DFT results

r2SCAN predicts that a lithium dopant on an indium site (LiIn) in bixbyite In$_{2}$O$_{3}$ (No. 206) (In site of C2 symmetry, charge state +1, 1 unpaired electrons) (remark: rough, as an atom is too loosely held to be harmonic) has an on-site spring constant k$_{min}$ of lithium in the most compliant direction of 1.8 eV/Å², an intermediate principal on-site spring constant k$_{mid}$ of lithium of 3.5 eV/Å² and an on-site IFC of Li (stiffest axis) of 4.7 eV/Å².